{"compound": "Sr2Ni2SiGe5", "space_group": "Amm2", "method": "r²SCAN", "crystal density [g/cc]": 6.080, "mean NN distance [Å]": 2.530, "a-axis lattice constant [Å]": 6.156, "lattice parameter b [Å]": 6.166, "lattice parameter c [Å]": 9.842, "average nearest-neighbor distance at the 5-coordinate Ni site [Å]": 2.392}
{"compound": "InAl3P4", "space_group": "P3m1", "method": "r²SCAN+rVV10", "crystal density [g/cc]": 3.075, "mean NN distance [Å]": 2.385, "a-axis lattice constant [Å]": 3.924, "lattice parameter c [Å]": 12.94, "average nearest-neighbor distance at the 4-coordinate Al site [Å]": 2.385}
{"compound": "Pd3Ni2AgIn2", "space_group": "R3m", "method": "r²SCAN", "crystal density [g/cc]": 10.51, "mean NN distance [Å]": 2.685, "a-axis lattice constant [Å]": 4.421, "lattice parameter c [Å]": 21.68, "average first-shell bond length around the Ni site [Å]": 2.814}
{"compound": "Fe2Pt3Ni2", "space_group": "R3m", "method": "GGA-PBEsol", "crystal density [g/cc]": 14.87, "mean NN distance [Å]": 2.555, "a-axis lattice constant [Å]": 2.661, "lattice parameter c [Å]": 44.49, "average nearest-neighbor distance at the 12-coordinate Fe site [Å]": 2.607}